Ir<sub>4</sub>In<sub>3</sub>Sn<sub>3</sub> (P2/m)
functional: HISS
calculated band gap: 0.0 eV